Computed values

quartz (SiO$_{2}$) (P3$_{2}$21), $\mathrm{Na_{i}}$-$\mathrm{B_{Si}}$, charge +1, spin 1/2, about C1 symmetry, nucleus: Na with 6 O at 2.20 to 2.62 Å, part of the defect, 2.26 Å from the atom with the most spin by DD-PBE0 on HSE06 geometries (remark: not fully relaxed; the isotropic part lacks core polarization) => isotropic part of the sodium-23 hyperfine tensor -4.90 MHz, ²³Na axial hyperfine parameter b (with A∥ = a + 2b) 0.97 MHz